orthorhombic tantalum(V) nitride by r²SCAN+D4 (remark: the highest polar mode's) → TO phonon frequency at Γ 860 1/cm
Al2 Fe3 Si4 (Cmcm) by HSE06 → formation enthalpy -0.02 eV per atom
Ga1 Hf1 Pd2 (Fm-3m) by revPBE → cell length a 6.468 Å
LiGaO2 (lithium gallate) (Pna21) by PBE0 → aggregate shear modulus 52.0 GPa, isotropic modulus of elasticity E 132 GPa, Poisson's ratio (polycrystalline average) 0.267, C11 183 GPa, C12 70.7 GPa, C13 54.2 GPa